DFT results

formula & case & method & remark & log10 uptake-rate ratio, Cu(111) over Si$_3$N$_4$, at 150 °C (lower bound) & log10 uptake-rate ratio, Cu(111) over Si$_3$N$_4$, at 350 °C (lower bound) & upper bound for the uptake rate on Cu(111) relative to that on Si$_3$N$_4$, as log10, at 150 °C & upper bound for the uptake rate on Cu(111) relative to that on Si$_3$N$_4$, as log10, at 350 °C \\
\hline
clean Cu(111) vs. a-Si$_3$N$_4$ bearing 4.3 NH$_2$/nm² and 4.3 NH/nm² & initial uptake of HfCl4 after the inhibitor pivalic acid (100 Pa; a layer with a one-molecule gap in each cell wherever it stays), precursor pressure at the surface 10 Pa & transition-state theory on optB88-vdW//r²SCAN+rVV10 (no better than guessing on published processes) & r2SCAN+rVV10 missed its lab check on sticking probabilities; first steps on ideal surfaces, not a film's selectivity; one patch of a glass that a learned potential made; the limits are for a further step that takes 1 s or no time; the slab has a lower form; this approach missed its lab check on selectivity; uptake on Cu(111) is rough; uptake on Si3N4 is rough & 0.0 & 7.3 & 11.7 & 9.7 \\